Calculated properties

InGaZnO4 quenched into the amorphous state at 3 K ps⁻¹, H atom (neighbours In at 1.84 Å (which has 3 O), In at 1.96 Å (5 O); nearest O at 2.65 and 2.68 Å) at an O vacancy holding two H (charge +2; as one H on metal and a hydroxyl; the missing O was bonded to 2 In and 1 Zn; nearest metals In at 2.1 Å, Zn at 2.1 Å, In at 2.2 Å, Ga at 2.9 Å and Zn at 3.4 Å); HSE06 on r²SCAN geometries (remark: such values missed their lab check, which had only other elements; a learned potential made the glass); nuclear quadrupole coupling constant C_Q of ²H: 0.062 MHz; asymmetry parameter of the nuclear quadrupole interaction: 0.22